Calculated properties

* RbMo3Se3 (space group P63/m): DFT (r2SCAN) bulk modulus 33 GPa
* tetragonal YBiP₂O₈ (space group #119): DFT (r2SCAN) magnetic moment 0.00 μB/atom
* orthorhombic ordered Mg₀.₇₅Zn₀.₂₅S (space group #31), (120) slab: DFT (r2SCAN) surface energy γ 0.58 J/m²
* tetragonal In₆Ni₄Ca (space group #121), (211) slab, no spin: DFT (r2SCAN) surface energy γ 1.15 J/m²
* orthorhombic ZnTi₃O (space group #63), (130) slab: DFT (r2SCAN) surface energy γ 1.83 J/m²
* tetragonal Hg₈Ca (space group #139), (100) slab: DFT (r2SCAN) work function φ 3.99 eV
* Li2BaSiTe4 (space group I-42m): r²SCAN+rVV10 bulk modulus 30 GPa
* NH4AlF4 (space group P42/mbc): r²SCAN+rVV10 modulus of elasticity in shear 37 GPa, elastic modulus 93 GPa